| formula | case | method | remark | Arrhenius activation energy of molecular desorption (250 °C) [eV] | log10 of the rate constant of molecular desorption in s⁻¹ (150 °C) | log10 of the rate constant of molecular desorption in s⁻¹ (250 °C) | log10 of the rate constant of molecular desorption in s⁻¹ (350 °C) | log10 of the rate constant of molecular desorption in s⁻¹ (450 °C) |
|---|---|---|---|---|---|---|---|---|
| amorphous HfO2 slab terminated by 6.7 F per nm² | bis(cyclopentadienyl)ruthenium adsorbed, 1.19 nm² supercell | transition-state theory on ωB97M-V//r2SCAN+rVV10 | not checked against measurements; one patch of a glass that a learned potential made; the slab has a lower form | 1.09 | 3.8 | 6.3 | 8.0 | 9.1 |